First-principles data

HSE06 on r2SCAN geometries predicts that an O atom (bonded to 1 Ga and 2 Zn; 3.84 Å from the defect) at an O vacancy holding two H (charge +2; as one H on metal and a hydroxyl; the missing O was bonded to 2 In and 1 Zn; nearest metals In at 2.0 Å, In at 2.3 Å, Zn at 2.7 Å, Ga at 3.4 Å and Ga at 3.6 Å) in amorphous InGaZnO4 (remark: such values missed their lab check; a learned potential made the glass; the structure isn't a minimum in HSE06) has a ¹⁷O quadrupolar coupling constant C_Q of 4.76 MHz.